Calculated properties

m-hafnium oxide, interstitial Ru atom (Ru_i), charge +2, spin 1, about Ci symmetry, nucleus: O with 1 Ru at 2.00 Å and 3 Hf at 2.12 to 2.22 Å, 2.0 Å from the atom with the most spin, mean of 2 alike
functional: r2SCAN on HSE06 geometries
remark: the ground state is unsure
quadrupole coupling eQVzz/h of ¹⁷O: -3.20 MHz
net spin on the atom (in its Voronoi cell): 0.056 electrons

amorphous In-Ga oxide (In:Ga = 1:1), O atom (bonded to 1 In and 2 Ga; 3.60 Å from the defect) at an O vacancy (charge 0; the missing O was bonded to 2 In and 1 Ga; nearest metals Ga at 1.5 Å, In at 1.7 Å, In at 2.7 Å, Ga at 3.1 Å and Ga at 3.2 Å)
functional: r2SCAN
remark: not checked against measurements; a learned potential made the glass; with the core hole its sign may differ
initial-state O 1s binding-energy shift (relative to its element's mean in the defect-free film): 0.43 eV
initial-state O 1s binding-energy shift (relative to the same atom without the defect): -0.06 eV

tantalum disilicide (P6222), randomly distributed substitutional Ta on Si sites, Si-site fraction 5%, overall site fraction 3.2/100, no phonons, direction-averaged
functional: r2SCAN + Kubo-Greenwood on PBEsol geometries
remark: not checked against measurements
residual resistivity: 112 μΩ cm
residual resistivity per defect concentration: 35 μΩ cm per % of sites

aqueous conversion of [Sn(H3SiO4)(H2O)4]⁺ (roughly square pyramidal, singlet, ligand bound by 1 O, protonated at O ×3) to [Sn(H3SiO4)(H2O)2]⁺ (trigonal pyramidal, singlet, ligand bound by 1 O, protonated at O ×3), balanced by liquid water; ligand, in any protonation state: silicate
functional: PBE0-D3(BJ)/SMD//B3LYP-D4 with no outer waters
remark: not checked against measurements
standard Gibbs energy change at 25 °C: -11.4 kJ/mol

Ir(111)-(2×2) with 0.25 ML of O in fcc sites, O atom (bonded to H and C, and to Ir of the surface; donating an H bond to O) of intact adsorbed iPrOH, areal coverage of 0.98 per square nanometer
functional: r2SCAN ΔSCF on r2SCAN+rVV10 geometries
core-level O 1s binding energy (from the Fermi level, calibrated to one measured line): 532.68 eV

silicon (Fd-3m), ordered substitutional alloy with B occupying 1/8 of the Si sites, cell formula Si7B, SG P-43m, charge 0, shear plane (111), shear direction [11-2], other σij = 0
functional: r2SCAN
volume change (at 1.4% shear strain): 0.0 %
volume change (at 3.5% shear strain): 0.0 %
volume change (at 7% shear strain): -0.2 %
volume change (at 10.5% shear strain): -0.4 %
volume change (at 14% shear strain): -0.6 %
volume change (at 17.5% shear strain): -0.9 %

gas-phase abstraction Ir(EtCp)(cod) + OH → Ir(cyclo[C(CH2CH2)CHCHCHCH])(cod) + H2O, cod: 1,5-cyclooctadiene
functional: transition-state theory with Eckart tunneling on ωB97M-V//ωB97X-D3(BJ)
remark: not checked against measurements; overstated, as the saddle lies below the reactants
log10 of the rate constant in cm³ molecule⁻¹ s⁻¹ (100 °C, high-pressure limit): -12.1
log10 of the rate constant in cm³ molecule⁻¹ s⁻¹ (200 °C, high-pressure limit): -12.4
log10 of the rate constant in cm³ molecule⁻¹ s⁻¹ (300 °C, high-pressure limit): -12.6
log10 of the rate constant in cm³ molecule⁻¹ s⁻¹ (400 °C, high-pressure limit): -12.7

vacant O site with NH introduced, near the interface of amorphous Al2O3 on amorphous InGaZnO4, 0.7 Å into the a-InGaZnO4 from interface 2
functional: HISS
remark: one site in one model; a lower structure may be missing; the passivant doesn't stay bonded at the defect; includes a wider rearrangement of the stack; an unsure charge correction; not checked against measurements
binding energy (positive if bound) relative to a free NH radical (Fermi level at the VBM of amorphous InGaZnO4): 4.50 eV

gas-phase oxidative addition Rh(hfac)(CO)2 + SiH4 → RhH(SiH3)(hfac)(CO)2, hfac: hexafluoroacetylacetonate
functional: PW6B95-D3(BJ)//ωB97X-D3(BJ)
remark: the same calculation in ωB97M-V missed its lab check on transition metals' reaction enthalpies
reaction enthalpy at 298 K: 10.5 kJ/mol

the reaction AlFI2* → AlFI* + I* on Al/Rh-terminated RhAl(110)
functional: r2SCAN+rVV10//rev-vdW-DF2
remark: the same calculation in rev-vdW-DF2 missed its lab check; a bond is so stretched that an adsorbate may be little more than its pieces
activation barrier from the adsorbed reactant: 0.25 eV

gas-phase dissociation C2F5CH2OH⁻ (in loosely held pieces) → CF3CF2CH2 + OH⁻, parent molecule: 2,2,3,3,3-pentafluoro-1-propanol
functional: ωB97M-V//ωB97X-D3(BJ)
remark: not checked against measurements
dissociation energy at 0 K: 2.51 eV

alpha-alumina, Mg at the Al position (MgAl), charge -1, atom: O with 3 Al at 1.81 to 1.92 Å and 1 Mg at 1.95 Å, 1.9 Å from the defect
functional: r2SCAN
Bader charge of O (ground state): -1.66 e
change in the Bader charge of O (from the perfect crystal): 0.01 e

NbRh3 (P63/mmc)
functional: HSE06
remark: not checked against measurements
ballistic conductance per area (across the (0001) plane): 0.799 ×10¹⁵ S/m²
ballistic conductance per area (across the (10-10) plane): 0.705 ×10¹⁵ S/m²
ballistic conductance per area (across the (11-20) plane): 0.701 ×10¹⁵ S/m²
ballistic conductance per area (across the (10-11) plane): 0.839 ×10¹⁵ S/m²
ballistic conductance per area (mean over all planes): 0.787 ×10¹⁵ S/m²

non-crystalline In–Ga–Zn oxide with [In]:[Ga]:[Zn] = 2:1:2, O atom (bonded to 2 In and 1 Ga; 3.33 Å from the defect) at an O vacancy (charge +2; the missing O was bonded to 3 In; nearest metals In at 2.5 Å, In at 2.5 Å, In at 2.5 Å, In at 3.3 Å and Zn at 3.4 Å)
functional: HSE06 on r2SCAN geometries
remark: such values missed their lab check; a learned potential made the glass; includes a lasting rearrangement of the glass
quadrupole coupling C_Q of ¹⁷O: 2.99 MHz

elementary step O2* → 2O* on Rh(111) with an O precoverage of 11.9 × 10¹⁴ atoms/cm², slab cell with a surface area of 1.01 nm²
functional: harmonic transition-state theory on r2SCAN+rVV10//rev-vdW-DF2
remark: the same calculation in rev-vdW-DF2 missed its lab check on clean surfaces' barriers; any barrier to entering the layer is left out; the slab's lower magnetic state isn't used
log10 of the reaction probability per collision from the gas (300 °C, if the layer doesn't block it): -4.6

wurtzite aluminum nitride, interstitial Fe atom (Fe_i)
functional: r2SCAN
remark: a lower state may be missing
unpaired electrons (charge +3): 1
unpaired electrons (charge +2): 0.0
unpaired electrons (charge +1): 3
unpaired electrons (charge 0): 2
unpaired electrons (charge -1): 1
local moment on the Fe atom (charge +3, in its PAW sphere): 0.97 μB

gaseous BMe2(OH), name: hydroxydimethylborane
functional: ωB97M-V without VV10//ωB97X-D3(BJ)
dipole moment: 1.39 D

methylated a-SiO2 (SiOCH model) with 2.8 Si-CH3 and 1.4 OH per nm², reaction O-H* + SiH3(NSi2H6) → O-SiH2(NSi2H6)* + H2, in-plane cell area 1.45 nm²
functional: ωB97M-V//r2SCAN+rVV10
remark: not checked against measurements; one patch of a glass that a learned potential made; the slab may have a lower form
reaction energy (from the separated reactants to the adsorbed products): -1.53 eV
reaction energy (from the separated reactants to the separated products): -1.46 eV
desorption energy of the gaseous product: 0.07 eV

HfO2:Pb (Pca2₁, 3.12% cation-site substitution, 1.56% of O sites vacant for charge balance), zero stress, single Hf31PbO63 SQS cell, homogeneous polarization switching with polar and spacer layers interchanged
functional: HSE06 on r2SCAN+rVV10 geometries
remark: another path to the same state is lower
calculated band gap (at the transition state): 4.52 eV

electron-induced heterolytic cleavage SiH2I → SiHI⁺ + H⁻ in the gas phase
functional: PBE0-D3(BJ)//ωB97X-D3(BJ)
remark: not checked against measurements
thermochemical threshold energy at 0 K: 10.62 eV

the reaction MoO(NH)Cl3* + H* → MoO(NH)Cl2* + HCl* on Mo/N-terminated β-Mo2N(001)
functional: optB88-vdW//rev-vdW-DF2
remark: the same calculation in rev-vdW-DF2 missed its lab check; a much lower path may exist; only an estimate, as no saddle converged
activation barrier from the separately adsorbed reactants: 1.81 eV

4H-silicon carbide, C self-interstitial (C_i), lowest formation energy configuration for each q
functional: HSE06
remark: not checked against measurements
transition level above the valence band top at a hydrostatic volume change of -1.5% (+2/+1): 0.965 eV
transition level above the valence band top at a hydrostatic volume change of +1.5% (+2/+1): 0.934 eV
transition level above the valence band top at -2% biaxial strain in the (001) plane (+2/+1): 0.910 eV
transition level above the valence band top at +2% biaxial strain in the (001) plane (+2/+1): 0.858 eV
transition level above the valence band top at -1% strain under uniaxial stress along [100] in the most favourable orientation (+2/+1): 0.866 eV
transition level above the valence band top at +1% strain under uniaxial stress along [100] in the most favourable orientation (+2/+1): 0.861 eV

reaction of MoH* with H* forming Mo* and H2* on Mo(110)
functional: RPBE//rev-vdW-DF2
remark: only an estimate, as no saddle converged
activation barrier from the separately adsorbed reactants: 0.98 eV

gaseous ZrH(NHMe)3, name: hydridotris(methylamido)zirconium
functional: B2GP-PLYP-D3(BJ)//ωB97X-D3(BJ)
remark: not checked against measurements; the ion is at best metastable
adiabatic electron affinity: -0.39 eV
anion vertical detachment energy: 0.12 eV